Calculated properties

isolated slab with 6 metal-atom layers built from bulk P42/nmc ZrO2 in the (001) orientation, indexed on a 3.6 × 3.6 × 5.2 Å cell, with 1 × (O added as a peroxide) on each face per 26 Å² cell / r²SCAN+rVV10 (remark: not checked against measurements; the k-mesh can miss a band edge) / mean electron affinity χ of the two faces, referenced to the bulk conduction band minimum 3.62 eV
slab model of the orthorhombic Pbcn Hf0.5Zr0.5O2 (001) surface (free-standing, 5 cation layers), indexed on a 5.0 × 5.7 × 5.2 Å cell, Hf and Zr in alternate planes, bare / r²SCAN+rVV10 (remark: not checked against measurements; the k-mesh can miss a band edge) / mean electron affinity χ of the two faces, referenced to the bulk conduction band minimum 2.39 eV
6-cation-layer rutile (P42/mnm) TiO2(101) slab in vacuum, 2×1 cell, with 7 H2O taken up on each face per 50 Å² cell / one-shot HSE06 on r²SCAN+rVV10 orbitals and geometries (remark: not checked against measurements; some molecules are loosely bound and turn easily; sensitive to the arrangement of H; one-shot gaps come out too wide in this compound; the k-mesh can miss a band edge) / higher-vacuum-level-side electron affinity 3.65 eV / electron affinity χ at the face with the lower vacuum level 3.53 eV / calculated E_gap (counting any surface states) 3.98 eV
(11-20)-cut slab of B4 (wurtzite, P63mc) GaN with 11 cationic layers and vacuum on both sides, bare / r²SCAN+rVV10 (remark: not checked against measurements; the k-mesh can miss a band edge) / mean electron affinity χ of the two faces, referenced to the bulk conduction band minimum 3.81 eV
free-standing (011) slab of monoclinic (P21/c) HfO2 with 8 cation layers, with 1 × (O added as a peroxide) on each face per 37 Å² cell / r²SCAN+rVV10 (remark: not checked against measurements; the k-mesh can miss a band edge) / mean electron affinity χ of the two faces, referenced to the bulk conduction band minimum 3.13 eV
theta-Al2O3 (100) slab model (space group C2/m, 2 cation layers, no substrate), indexed on a 11.8 × 2.9 × 5.6 Å cell, bare / r²SCAN+rVV10 (remark: not checked against measurements; the k-mesh can miss a band edge) / mean electron affinity χ of the two faces, referenced to the bulk conduction band minimum 1.54 eV
a free-standing (0001) film of 4 cation layers cut from wurtzite (P63mc) AlN, 2×2 cell, with 3 × (F⁻ added on the positive face and H⁺ added on the negative face) per 33 Å² cell / r²SCAN+rVV10 (remark: not checked against measurements; sensitive to the arrangement of H; the k-mesh can miss a band edge) / bulk-referenced electron affinity (positive polarization face) 4.46 eV / Eea relative to the bulk conduction-band edge (negatively polarised face) -0.41 eV
free-standing (0001) film of 5 cation layers cut from layered hexagonal (P63/mmc) ZnO, indexed on a 3.4 × 3.4 × 4.4 Å cell, bare / one-shot HSE06 on r²SCAN+rVV10 orbitals and geometries (remark: not checked against measurements; the k-mesh can miss a band edge) / mean electron affinity χ of the two faces, referenced to the bulk conduction band minimum 3.95 eV